β-brass (CuZn) [Pm-3m, #221] | PBEsol (remark: not checked against measurements) | product ρλ of resistivity and mean free path (constant mean free path): 7.05 ×10⁻¹⁶ Ω m²
hexagonal InTaS₂ [P6₃/mmc, #194], r2SCAN structure | r2SCAN (remark: without dispersion, so weakly bound layers or chains may lie too far apart) | product ρλ of resistivity and mean free path (constant mean free path, along a): 18.2 ×10⁻¹⁶ Ω m² | product ρλ of resistivity and mean free path (constant mean free path, along c): 36.6 ×10⁻¹⁶ Ω m² | product ρλ of resistivity and mean free path (constant mean free path, from the conductivity's mean over directions): 21.8 ×10⁻¹⁶ Ω m²
hexagonal LaPdTl [P-62m, #189], r2SCAN structure | r2SCAN | product ρλ of resistivity and mean free path (constant mean free path, along a): 25.6 ×10⁻¹⁶ Ω m² | product ρλ of resistivity and mean free path (constant mean free path, along c): 12.4 ×10⁻¹⁶ Ω m² | product ρλ of resistivity and mean free path (constant mean free path, from the conductivity's mean over directions): 18.9 ×10⁻¹⁶ Ω m²
hexagonal SrHgSn [P6₃mc, #186], r2SCAN structure | r2SCAN (remark: its Fermi surface is small, so slight doping could change this greatly) | product ρλ of resistivity and mean free path (constant mean free path, along a): 137 ×10⁻¹⁶ Ω m² | product ρλ of resistivity and mean free path (constant mean free path, along c): 206 ×10⁻¹⁶ Ω m² | product ρλ of resistivity and mean free path (constant mean free path, from the conductivity's mean over directions): 154 ×10⁻¹⁶ Ω m²
Ti3Pt5 [Ibam], r2SCAN structure, axes a < c < b | PBEsol | product ρλ of resistivity and mean free path (constant mean free path, along a): 16.9 ×10⁻¹⁶ Ω m² | product ρλ of resistivity and mean free path (constant mean free path, along b): 29.3 ×10⁻¹⁶ Ω m² | product ρλ of resistivity and mean free path (constant mean free path, along c): 20.1 ×10⁻¹⁶ Ω m² | product ρλ of resistivity and mean free path (constant mean free path, from the conductivity's mean over directions): 21.0 ×10⁻¹⁶ Ω m²
ScOsB2 [Pnma], r2SCAN structure, axes b < a < c | HSE06 | product ρλ of resistivity and mean free path (constant mean free path, along a): 35.2 ×10⁻¹⁶ Ω m² | product ρλ of resistivity and mean free path (constant mean free path, along b): 38.2 ×10⁻¹⁶ Ω m² | product ρλ of resistivity and mean free path (constant mean free path, along c): 39.8 ×10⁻¹⁶ Ω m² | product ρλ of resistivity and mean free path (constant mean free path, from the conductivity's mean over directions): 37.6 ×10⁻¹⁶ Ω m²
orthorhombic CaRhIn₄ [Pmma, #51], r2SCAN structure, axes b < c < a | r2SCAN | product ρλ of resistivity and mean free path (constant mean free path, along a): 39.5 ×10⁻¹⁶ Ω m² | product ρλ of resistivity and mean free path (constant mean free path, along b): 20.3 ×10⁻¹⁶ Ω m² | product ρλ of resistivity and mean free path (constant mean free path, along c): 36.0 ×10⁻¹⁶ Ω m² | product ρλ of resistivity and mean free path (constant mean free path, from the conductivity's mean over directions): 29.3 ×10⁻¹⁶ Ω m²
Ba3Hg10In [Immm], r2SCAN structure, axes a < b < c | PBEsol | product ρλ of resistivity and mean free path (constant mean free path, along a): 23.3 ×10⁻¹⁶ Ω m² | product ρλ of resistivity and mean free path (constant mean free path, along b): 38.2 ×10⁻¹⁶ Ω m² | product ρλ of resistivity and mean free path (constant mean free path, along c): 26.7 ×10⁻¹⁶ Ω m² | product ρλ of resistivity and mean free path (constant mean free path, from the conductivity's mean over directions): 28.1 ×10⁻¹⁶ Ω m²
hexagonal Li₂Pt [P6/mmm, #191], r2SCAN structure | PBEsol (remark: the lattice has imaginary phonons at 295 K in one or more functionals) | product ρλ of resistivity and mean free path (constant mean free path, along a): 25.6 ×10⁻¹⁶ Ω m² | product ρλ of resistivity and mean free path (constant mean free path, along c): 6.72 ×10⁻¹⁶ Ω m² | product ρλ of resistivity and mean free path (constant mean free path, from the conductivity's mean over directions): 13.2 ×10⁻¹⁶ Ω m²
hexagonal Zr₅Al₃C [P6₃/mcm, #193], r2SCAN structure | HSE06 | product ρλ of resistivity and mean free path (constant mean free path, along a): 46.3 ×10⁻¹⁶ Ω m² | product ρλ of resistivity and mean free path (constant mean free path, along c): 7.10 ×10⁻¹⁶ Ω m² | product ρλ of resistivity and mean free path (constant mean free path, from the conductivity's mean over directions): 16.3 ×10⁻¹⁶ Ω m²
LiLaBi2 [P4/nmm], r2SCAN structure | r2SCAN (remark: without dispersion, so weakly bound layers or chains may lie too far apart) | product ρλ of resistivity and mean free path (constant mean free path, along a): 19.8 ×10⁻¹⁶ Ω m² | product ρλ of resistivity and mean free path (constant mean free path, along c): 139 ×10⁻¹⁶ Ω m² | product ρλ of resistivity and mean free path (constant mean free path, from the conductivity's mean over directions): 27.7 ×10⁻¹⁶ Ω m²
kotulskite (PdTe) [P6₃/mmc, #194], r2SCAN structure | LAK | product ρλ of resistivity and mean free path (constant mean free path, along a): 14.2 ×10⁻¹⁶ Ω m² | product ρλ of resistivity and mean free path (constant mean free path, along c): 7.68 ×10⁻¹⁶ Ω m² | product ρλ of resistivity and mean free path (constant mean free path, from the conductivity's mean over directions): 11.1 ×10⁻¹⁶ Ω m²
hexagonal KNi₂In₉ [P6/mmm, #191], r2SCAN structure | HSE06 | product ρλ of resistivity and mean free path (constant mean free path, along a): 26.9 ×10⁻¹⁶ Ω m² | product ρλ of resistivity and mean free path (constant mean free path, along c): 16.8 ×10⁻¹⁶ Ω m² | product ρλ of resistivity and mean free path (constant mean free path, from the conductivity's mean over directions): 22.4 ×10⁻¹⁶ Ω m²
Zr5AgIn3 [P63/mcm], r2SCAN structure | HSE06 | product ρλ of resistivity and mean free path (constant mean free path, along a): 33.1 ×10⁻¹⁶ Ω m² | product ρλ of resistivity and mean free path (constant mean free path, along c): 10.2 ×10⁻¹⁶ Ω m² | product ρλ of resistivity and mean free path (constant mean free path, from the conductivity's mean over directions): 18.9 ×10⁻¹⁶ Ω m²
FeB-type YNi [Pnma, #62], r2SCAN structure, axes b < c < a | PBEsol | product ρλ of resistivity and mean free path (constant mean free path, along a): 13.5 ×10⁻¹⁶ Ω m² | product ρλ of resistivity and mean free path (constant mean free path, along b): 12.0 ×10⁻¹⁶ Ω m² | product ρλ of resistivity and mean free path (constant mean free path, along c): 23.8 ×10⁻¹⁶ Ω m² | product ρλ of resistivity and mean free path (constant mean free path, from the conductivity's mean over directions): 15.0 ×10⁻¹⁶ Ω m²
monoclinic Y₂Mo₃Si₄ [P2₁/c, #14], r2SCAN structure, axes c < a < b | r²SCAN + spin-orbit coupling | product ρλ of resistivity and mean free path (constant mean free path, from the conductivity's mean over directions): 54.7 ×10⁻¹⁶ Ω m²
cubic Li₂PtIn [F-43m, #216], r2SCAN structure | HSE06 | product ρλ of resistivity and mean free path (constant mean free path): 9.33 ×10⁻¹⁶ Ω m²
orthorhombic CaAg [Cmcm, #63] | PBEsol (remark: not checked against measurements) | product ρλ of resistivity and mean free path (constant mean free path, along a): 17.4 ×10⁻¹⁶ Ω m² | product ρλ of resistivity and mean free path (constant mean free path, along b): 16.2 ×10⁻¹⁶ Ω m² | product ρλ of resistivity and mean free path (constant mean free path, along c): 9.74 ×10⁻¹⁶ Ω m² | product ρλ of resistivity and mean free path (constant mean free path, averaged over directions): 13.5 ×10⁻¹⁶ Ω m²
tetragonal Ni₂B [I4/mcm, #140] | r²SCAN + spin-orbit coupling (remark: not checked against measurements) | product ρλ of resistivity and mean free path (constant mean free path, along a): 9.35 ×10⁻¹⁶ Ω m² | product ρλ of resistivity and mean free path (constant mean free path, along c): 5.84 ×10⁻¹⁶ Ω m² | product ρλ of resistivity and mean free path (constant mean free path, averaged over directions): 7.79 ×10⁻¹⁶ Ω m²
L12 Ag₃In | HSE06 (remark: not checked against measurements) | product ρλ of resistivity and mean free path (constant mean free path): 9.18 ×10⁻¹⁶ Ω m²
tetragonal PtPb₄ [P4/nbm, #125], r2SCAN structure | r2SCAN | product ρλ of resistivity and mean free path (constant mean free path, along a): 16.4 ×10⁻¹⁶ Ω m² | product ρλ of resistivity and mean free path (constant mean free path, along c): 15.1 ×10⁻¹⁶ Ω m² | product ρλ of resistivity and mean free path (constant mean free path, from the conductivity's mean over directions): 16.0 ×10⁻¹⁶ Ω m²
Pd3B [Pnma], r2SCAN structure, axes c < a < b | PBEsol | product ρλ of resistivity and mean free path (constant mean free path, along a): 19.4 ×10⁻¹⁶ Ω m² | product ρλ of resistivity and mean free path (constant mean free path, along b): 11.3 ×10⁻¹⁶ Ω m² | product ρλ of resistivity and mean free path (constant mean free path, along c): 11.3 ×10⁻¹⁶ Ω m² | product ρλ of resistivity and mean free path (constant mean free path, from the conductivity's mean over directions): 13.2 ×10⁻¹⁶ Ω m²
tetragonal LuNiBC [P4/nmm, #129], r2SCAN structure | LAK | product ρλ of resistivity and mean free path (constant mean free path, along a): 26.4 ×10⁻¹⁶ Ω m² | product ρλ of resistivity and mean free path (constant mean free path, along c): 20.9 ×10⁻¹⁶ Ω m² | product ρλ of resistivity and mean free path (constant mean free path, from the conductivity's mean over directions): 24.3 ×10⁻¹⁶ Ω m²
hexagonal BaMg₂ [P6₃/mmc, #194], r2SCAN structure | HSE06 | product ρλ of resistivity and mean free path (constant mean free path, along a): 18.3 ×10⁻¹⁶ Ω m² | product ρλ of resistivity and mean free path (constant mean free path, along c): 54.2 ×10⁻¹⁶ Ω m² | product ρλ of resistivity and mean free path (constant mean free path, from the conductivity's mean over directions): 23.5 ×10⁻¹⁶ Ω m²